Simulation summary

- the reaction AlH3(N(CH3)3)* → AlH3* + N(CH3)3* on Ir(111) precovered with 3.1 acac per nm², 1.61 nm² cell, acac: acetylacetonate: harmonic transition-state theory on RPBE//rev-vdW-DF2 (remark: a bond is so stretched that an adsorbate may be little more than its pieces; the layer rearranges into a higher form than its reference, and a lower one may exist; an adsorbed state may be short-lived; it may split as it lands; the layer has a lower arrangement that the search missed; the barrier may be far too high, as the path may not begin at the reactant's lowest pose; the search may have missed a lower arrangement of the layer; only an estimate, as no saddle converged; may be too fast, as any rise to the separated fragments isn't counted) log10 of the forward rate constant in s⁻¹ (200 °C) 9.9, log10 of the forward rate constant in s⁻¹ (300 °C) 10.7, log10 of the forward rate constant in s⁻¹ (400 °C) 11.3
- step CH3OH* → CH3O* + H* on hfac-precovered Ru(0001) (1.3 hfac/nm²), 1.59 nm² cell, hfac: hexafluoroacetylacetonate: harmonic transition-state theory on r2SCAN+rVV10//rev-vdW-DF2 (remark: the same calculation in rev-vdW-DF2 missed its lab check on clean surfaces' barriers; the barrier may be too high, as the path starts above the reactants' lowest state) log10 of the forward rate constant in s⁻¹ (200 °C) 2.2, log10 of the forward rate constant in s⁻¹ (300 °C) 4.3, log10 of the forward rate constant in s⁻¹ (400 °C) 5.7, log10 of the backward rate constant in s⁻¹ (300 °C, per site at unit coverages) -1.1
- reaction RuCp2* → Ru(Cp)* + (Cp)* on Al-terminated RuAl(100) precovered with 5.0 C2H5 per nm², surface cell area 1.61 nm²: harmonic transition-state theory on r2SCAN+rVV10//rev-vdW-DF2 (remark: the same calculation in rev-vdW-DF2 missed its lab check on clean surfaces' barriers; a lower path may have been missed; DFT didn't follow the whole path; may be too fast, as any rise to the separated fragments isn't counted) log10 of the forward rate constant in s⁻¹ (200 °C) -21.1, log10 of the forward rate constant in s⁻¹ (300 °C) -15.4, log10 of the forward rate constant in s⁻¹ (400 °C) -11.4, log10 of the reaction probability per collision from the gas (300 °C, if the layer doesn't block it) -27.6
- CH3CHCH(ads) → CH3CCH(ads) + H(ads) on Al-terminated NiAl(100): harmonic transition-state theory on rev-vdW-DF2 (remark: this method missed its lab check on barriers) log10 of the forward rate constant in s⁻¹ (200 °C) 10.1, log10 of the forward rate constant in s⁻¹ (300 °C) 10.7, log10 of the forward rate constant in s⁻¹ (400 °C) 11.1, log10 of the backward rate constant in s⁻¹ (300 °C, per site at unit coverages) 6.4
- the reaction Mo(CH3NCH2)* → Mo* + CH3NCH2* on Mo/Si-terminated tetragonal MoSi2(110): harmonic transition-state theory on optB88-vdW//rev-vdW-DF2 (remark: the same calculation in rev-vdW-DF2 missed its lab check on barriers; the saddle has no imaginary mode on a rigid slab) log10 of the forward rate constant in s⁻¹ (200 °C) 5.3, log10 of the forward rate constant in s⁻¹ (300 °C) 6.5, log10 of the forward rate constant in s⁻¹ (400 °C) 7.3, log10 of the backward rate constant in s⁻¹ (300 °C, per site at unit coverages) 6.8
- the reaction CH2NCH2* → CH2NCH* + H* on Pt(111): harmonic transition-state theory on optB88-vdW//rev-vdW-DF2 (remark: the same calculation in rev-vdW-DF2 missed its lab check on barriers) log10 of the forward rate constant in s⁻¹ (200 °C) 5.3, log10 of the forward rate constant in s⁻¹ (300 °C) 6.8, log10 of the forward rate constant in s⁻¹ (400 °C) 7.8, log10 of the backward rate constant in s⁻¹ (300 °C, per site at unit coverages) 5.4
- the reaction SiCl4* → SiCl3* + Cl* on Ru/Si-terminated CsCl-type RuSi(110) precovered with 12.3 F per nm², 0.97 nm² cell: harmonic transition-state theory on RPBE//rev-vdW-DF2 (remark: the surface itself rearranges; the layer rearranges into a lower form than its reference; an adsorbed state may be short-lived; the layer has a lower arrangement that the search missed; counts from the reactant's rearranged layer; the top may be too high, as its layer is in a higher form than the reactant's; may include a further rebuilding of the surface; only an estimate, as no saddle converged; DFT didn't follow the whole path; the reactant is unbound in this method, so this means little) log10 of the forward rate constant in s⁻¹ (200 °C) -45.7, log10 of the forward rate constant in s⁻¹ (300 °C) -35.9, log10 of the forward rate constant in s⁻¹ (400 °C) -29.0
- reaction HfCpN* → Hf(Cp)* + N* on Hf/N-terminated HfN(100): harmonic transition-state theory on RPBE//rev-vdW-DF2 log10 of the forward rate constant in s⁻¹ (200 °C) -13.8, log10 of the forward rate constant in s⁻¹ (300 °C) -9.2, log10 of the forward rate constant in s⁻¹ (400 °C) -5.9, log10 of the backward rate constant in s⁻¹ (300 °C, per site at unit coverages) 9.6
- reaction Ti(CH3)Cl3* + H* → TiCl3* + CH4* on Al-terminated γ-TiAl(110) precovered with 8.8 H per nm², surface cell area 1.37 nm²: harmonic transition-state theory on rev-vdW-DF2 (remark: this method missed its lab check on clean surfaces' barriers; may be too fast, as any rise to the separated fragments isn't counted) log10 of the forward rate constant in s⁻¹ (200 °C, per site at unit coverages) 4.1, log10 of the forward rate constant in s⁻¹ (300 °C, per site at unit coverages) 5.8, log10 of the forward rate constant in s⁻¹ (400 °C, per site at unit coverages) 7.0
- bond cleavage in CH3CH(CH3)OH* to yield CH3C(CH3)OH* and H* on Mo(110) with an acetylacetonate adlayer of 2.3 ligands nm⁻², 1.75 nm² cell, acac: acetylacetonate: harmonic transition-state theory on optB88-vdW//rev-vdW-DF2 (remark: the same calculation in rev-vdW-DF2 missed its lab check on clean surfaces' barriers; the layer has a lower arrangement that the search missed; the barrier may be too high, as the path starts above the reactants' lowest state; may be too fast, as any rise to the separated fragments isn't counted) log10 of the forward rate constant in s⁻¹ (200 °C) -0.5, log10 of the forward rate constant in s⁻¹ (300 °C) 1.9, log10 of the forward rate constant in s⁻¹ (400 °C) 3.6, log10 of the reaction probability per collision from the gas (300 °C, if the layer doesn't block it) -10.3
- Cl transfer to the surface (SiH3Cl* → SiH3* + Cl*) on the Si-terminated TaSi2(10-12) slab with a preadsorbed Br layer of 7.9 atoms nm⁻², surface cell area 1.53 nm²: harmonic transition-state theory on optB88-vdW//rev-vdW-DF2 (remark: the same calculation in rev-vdW-DF2 missed its lab check on clean surfaces' barriers; the surface itself rearranges; an adsorbed state may be short-lived; the layer has a lower arrangement that the search missed; the layer rearranges into a higher form than its reference, and a lower one may exist; may include a further rebuilding of the surface) log10 of the forward rate constant in s⁻¹ (200 °C) -12.1, log10 of the forward rate constant in s⁻¹ (300 °C) -8.3, log10 of the forward rate constant in s⁻¹ (400 °C) -5.7
- SiH3Cl* → SiH2Cl* + H* on the Si-terminated NiSi2(111) surface with 1.7 PF3/nm² preadsorbed, surface cell area 1.15 nm²: harmonic transition-state theory on rev-vdW-DF2 (remark: this method missed its lab check on clean surfaces' barriers) log10 of the forward rate constant in s⁻¹ (200 °C) 5.5, log10 of the forward rate constant in s⁻¹ (300 °C) 6.6, log10 of the forward rate constant in s⁻¹ (400 °C) 7.4, log10 of the reaction probability per collision from the gas (300 °C, if the layer doesn't block it) -5.8